Calculated properties

DFT (LDA) gives the (10-11) facet of CuNi<sub>2</sub>Co<sub>2</sub> (R-3m) (8.5 Å slab) (remark: doubtful: it includes the strain energy of another functional's geometry) a surface energy of 3.21 J/m².
DFT-PBEsol gives the (11-20) facet of AlY<sub>3</sub>N<sub>4</sub> (R-3m) (5.0 Å slab) a surface energy of 2.39 J/m².
PET-OMat-S (machine-learned potential) predicts that the (110) surface of B2 RuAl (Pm-3m) (8.4 Å film) has a surface energy of 2.10 J/m².
SevenNet-l3i5 (machine-learned potential) gives the (100) facet of MnP-type NiSi (5.2 Å slab) a surface energy of 2.00 J/m².
MACE-MPA-0+D3(BJ) (machine-learned potential) predicts that the (110) facet of ZnO (F-43m) (9.7 Å slab) has a surface energy of 1.26 J/m².
SevenNet-l3i5 (machine-learned potential) predicts that the (11-20) facet of MnCdTe<sub>2</sub> (R3m) (9.2 Å slab) (remark: not the ground state) has a surface energy of 0.23 J/m².
SevenNet-l3i5 (machine-learned potential) predicts that the (001) facet of epsilon-FeSi (6.6 Å slab) has a surface energy of 1.87 J/m².
PET-OMAD-S (machine-learned potential) gives the (010) facet of NbScSi<sub>2</sub> (Pmc2<sub>1</sub>) (5.2 Å slab) a surface energy of 1.92 J/m².
DFT (LDA) predicts that the (010) facet of ordered Ga<sub>0.5</sub>Al<sub>0.5</sub>As (Cm) (8.0 Å slab) (remark: doubtful: it includes the strain energy of another functional's geometry) has a surface energy of 0.86 J/m².
DFT-PBE gives the (11-20) surface of ZrTiCS (R3m) (5.0 Å film) a surface energy of 1.92 J/m².
BLYP gives the (100) surface of Sr2CuO3 (Immm) (7.1 Å film) (remark: doubtful: it includes the strain energy of another functional's geometry) a surface energy of 1.29 J/m².
MACE-MPA-0 (machine-learned potential) gives the (11-20) facet of Zn<sub>2</sub>CdMgO<sub>4</sub> (P3m1) (8.4 Å slab) a surface energy of 0.82 J/m².
DFT-PBEsol gives the (11-20) facet of Bi<sub>2</sub>Mg<sub>2</sub>Sr (P-3m1) (9.6 Å slab) a surface energy of 0.58 J/m².
rSCAN gives the (100) facet of ordered AlP<sub>0.5</sub>As<sub>0.5</sub> (Pmn2<sub>1</sub>) (3.9 Å slab) (remark: doubtful: it includes the strain energy of another functional's geometry) a surface energy of 0.74 J/m².
DFT-PBEsol gives the (010) facet of GeSi<sub>2</sub>N<sub>4</sub> (P2<sub>1</sub>/m) (5.9 Å slab) a surface energy of 2.53 J/m².
PET-OMat-S (machine-learned potential) predicts that the (100) facet of ordered RuGe<sub>0.5</sub>Si<sub>0.5</sub> (P2<sub>1</sub>) (9.6 Å slab) has a surface energy of 1.78 J/m².